Calculated properties

In atom dissolved interstitially in amorphous La2O3, +1 charge state, average over supercells
functional: r2SCAN+rVV10 on r2SCAN geometries
remark: not checked against measurements; a learned potential made the glass; a lower path may be missing; the glass settles at the lowest site, which raises the barrier
overall barrier to travel 10 Å from the most stable position: 3.47 eV

Rh atom dissolved interstitially in amorphous Ta2O5, 0 charge state, average over supercells
functional: HSE06 on r2SCAN geometries
remark: not checked against measurements; a learned potential made the glass
overall barrier to travel 10 Å from the most stable position: 1.17 eV

an extra Ti atom in amorphous HfAl2O5, charge 0, mean over cells
functional: HSE06 on r2SCAN geometries
remark: not checked against measurements; a learned potential made the glass; an electronic state is unsure; a lower path may be missing; charge or spin leaves the guest in some cells
overall barrier to travel 10 Å from the most stable position: 3.07 eV

Co atom dissolved interstitially in amorphous La2Hf2O7, 0 charge state, average over supercells
functional: r2SCAN+rVV10 on r2SCAN geometries
remark: not checked against measurements; a learned potential made the glass
overall barrier to travel 10 Å from the most stable position: 1.39 eV